Within r²SCAN, SrI2 (Fm-3m) (+3% biaxial strain in the (001) plane, other dimensions held) is found to have a hole mass (harmonic mean over directions) of 0.659 m_e, an energy relative to the unstrained cell of 13.41 meV/atom and a mean in-plane stress, positive in tension of 1.589 GPa.
tetragonal Ba2O6SnTi (P4/mmm) (under biaxial strain of -3% in the (110) plane, other dimensions fixed) was studied in GGA-PBE (remark: doubtful), where its hole mass (harmonic mean over directions) equals 1.129 m_e and its energy relative to the unstrained cell equals 31.85 meV/atom.
cubic KLi7O4 (P-43m) was studied in PBE+D2, where its hole mass (harmonic mean over directions) equals 3.091 m_e.
rhombohedral ClCu3S3Te (R3m) ((0001) in-plane biaxial strain of +3%) was studied in WC, where its hole mass (harmonic mean over directions) equals 0.750 m_e.
SnC2O6 (C222) was studied in r²SCAN (remark: doubtful), where its hole mass (harmonic mean over directions) equals 1.868 m_e.
Within r²SCAN, cubic HfPtSi (F-43m) is found to have a hole mass (harmonic mean over directions) of 0.421 m_e.
Within r²SCAN+rVV10, SrSc2B2O7 (R32) (on the lattice of BaSc2B2O7) (remark: doubtful) is found to have a hole mass (harmonic mean over directions) of 5.552 m_e.
Within GGA-PBEsol, monoclinic Ge2STe (Cm) ((001) in-plane biaxial strain of -1%) (remark: doubtful: the gap is so narrow that the bands may be inverted) is found to have a hole mass (harmonic mean over directions) of 0.064 m_e.
rhombohedral Li2O6PTa (R3) was studied in GGA-PBE, where its hole mass (harmonic mean over directions) equals 3.443 m_e.
Within r²SCAN, tetragonal O6PbSn2Sr (P4/mmm) (remark: doubtful) is found to have a hole mass (harmonic mean over directions) of 1.339 m_e.
Within vdW-DF-cx, monoclinic O8PbSi2Sn (Pm) (lattice fixed to that of SnGeSi2O8) is found to have a hole mass (harmonic mean over directions) of 2.171 m_e.
Within LDA, theta-Al2O3 (-0.8% [010] uniaxial strain) is found to have a hole mass (harmonic mean over directions) of 3.810 m_e, an energy relative to the unstrained cell of 0.737 meV/atom and a uniaxial stress, positive in tension of -2.952 GPa.
tetragonal HfO4Ti (P-4m2) (lattice fixed to that of HfSnO4) was studied in GGA-PBE, where its hole mass (harmonic mean over directions) equals 1.543 m_e.
cubic Br3CsSn (Pm-3m) (under biaxial strain of +2.4% in the (001) plane, other dimensions fixed) was studied in GGA-PBEsol, where its hole mass (harmonic mean over directions) equals 0.053 m_e and its mean in-plane stress, positive in tension equals 1.230 GPa.
Within GGA-PBEsol, rhombohedral CuK5Sb2 (R-3m) (under biaxial strain of +2.4% in the (0001) plane, other dimensions fixed) (remark: doubtful) is found to have a hole mass (harmonic mean over directions) of 1.006 m_e.
Within GGA-PBE, monoclinic LiPSe2 (Cc) is found to have a hole mass (harmonic mean over directions) of 0.358 m_e.
monoclinic O4SZn2 (P2/c) ((001) in-plane biaxial strain of -1.5%) was studied in LDA, where its hole mass (harmonic mean over directions) equals 0.623 m_e, its energy relative to the unstrained cell equals 1.700 meV/atom and its mean in-plane stress, positive in tension equals -1.346 GPa.
Within GGA-PBE, cubic BiCaNa3Se4 (P-43m) (remark: doubtful) is found to have a hole mass (harmonic mean over directions) of 1.409 m_e.
Within LDA, cubic O2Si (P213) (remark: doubtful) is found to have a hole mass (harmonic mean over directions) of 2.809 m_e.
Within PBE+D3(BJ), orthorhombic BiCl2CuS (Cmcm) (-1% [100] uniaxial strain) (remark: doubtful) is found to have a hole mass (harmonic mean over directions) of 1.132 m_e.
LiPO3 (R3m) was studied in rVV10, where its hole mass (harmonic mean over directions) equals 2.217 m_e.
cubic Li2O (Pn-3m) was studied in r²SCAN, where its hole mass (harmonic mean over directions) equals 2.110 m_e.
Within TASK, SrZnSn2O6 (R3) (on the lattice of ZnCdSn2O6) (remark: doubtful) is found to have a hole mass (harmonic mean over directions) of 1.812 m_e.
hexagonal GaInS2 (P-6m2) was studied in PBE+D3(BJ), where its hole mass (harmonic mean over directions) equals 0.356 m_e, its shear modulus (Hill average) equals 19.08 GPa, its Young's modulus (Hill average) equals 47.77 GPa, its elastic constant C11 equals 88.23 GPa and its elastic constant C12 equals 28.20 GPa.
BaSrTi2O6 (P4mm) (-1.5% biaxial strain in the (001) plane) was studied in optB88-vdW (remark: doubtful), where its hole mass (harmonic mean over directions) equals 1.263 m_e.
Within GGA-PBEsol, orthorhombic BiLiSeTe (Pmn21) is found to have a hole mass (harmonic mean over directions) of 0.585 m_e.
trigonal B2NP (P3m1) was studied in TPSS, where its hole mass (harmonic mean over directions) equals 0.342 m_e.
Within GGA-PBEsol, monoclinic Bi4INO4 (C2/m) is found to have a hole mass (harmonic mean over directions) of 1.026 m_e.
zinc-blende AlP (F-43m) (+0.8% biaxial strain in the (111) plane) was studied in GGA-PBEsol, where its hole mass (harmonic mean over directions) equals 0.341 m_e, its energy relative to the unstrained cell equals 1.504 meV/atom and its mean in-plane stress, positive in tension equals 1.457 GPa.
rhombohedral CdMnO6Ti2 (R-3) (R-3 configuration, 100% heteroatomic pairs) was studied in GGA-PBE (remark: doubtful), where its hole mass (harmonic mean over directions) equals 4.237 m_e.
rhombohedral Mg4O7Zn3 (R-3m) was studied in r²SCAN, where its hole mass (harmonic mean over directions) equals 1.314 m_e.
Within GGA-PBEsol, orthorhombic MgN2Si (+2.4% shear, axes [001] and [010]) is found to have a hole mass (harmonic mean over directions) of 1.374 m_e, an energy relative to the unstrained cell of 2.335 meV/atom and a shear stress of 2.924 GPa.